Calculated properties

Q: What does HSE06 give for Bi on Mg's site in MgZn3Se4 (space group P-43m) (an ordered alloy)?
A: The E_ZPL (hole capture, initial charge 0) is 2.30 eV, the lattice relaxation energy for hole capture by the 0 charge state is 0.78 eV, the mean energy of the phonons coupled to hole capture by a centre of charge 0 is 13 meV, the S (Huang–Rhys, lower bound) for h⁺ capture at q = 0 is 58.8, the crossing-point barrier for nonradiative multiphonon hole capture by the center in charge state 0 is 0.73 eV and the PL peak position for radiative hole capture by the 0 charge state is 1.51 eV.

Q: What does r2SCAN with HSE06 band edges give for Cr on Ta's site in Aurivillius-phase SrBi2Ta2O9 (space group Cmc21) (remark: a charge may not be stable; this method missed its lab check on levels)?
A: The zero-phonon transition energy for electron capture by the q = 0 defect is 1.98 eV, the Franck-Condon shift dFC for capture of an electron by a center of charge 0 is 0.94 eV, the mean phonon energy ħω for electron capture at q = 0 is 74 meV, the classical electron capture barrier for charge state 0 is 0.28 eV and the photoluminescence linewidth at room temperature for recombination of a conduction-band electron with the defect in charge state 0 is 0.66 eV.

Q: What does HSE06 give for Ir on Al's site in Al2SbAs (space group P-4m2) (an ordered alloy)?
A: The zero-phonon transition energy for electron capture by the q = +1 defect is 1.06 eV, the Franck-Condon shift dFC for capture of an electron by a center of charge +1 is 0.18 eV, the mean phonon energy ħω for electron capture at q = +1 is 26 meV, the Huang–Rhys factor (lower bound) for electron capture in the +1 charge state is 6.9, the classical electron capture barrier for charge state +1 is 1.09 eV and the luminescence peak if a centre of charge +1 captures an electron radiatively is 0.88 eV.

Task: estimate the DD-RSH-CAM result for the Co interstitial (Co_i) in HZO (space group Cmmm) (remark: a lower state may be missing; this method missed its lab check on levels).
Answer: zero-phonon transition energy for electron capture by the q = +3 defect 4.50 eV, Franck-Condon shift dFC for capture of an electron by a center of charge +3 1.25 eV, mean phonon energy ħω for electron capture at q = +3 75 meV, Huang–Rhys factor (lower bound) for electron capture in the +3 charge state 16.7, classical electron capture barrier for charge state +3 2.10 eV and luminescence peak if a centre of charge +3 captures an electron radiatively 3.24 eV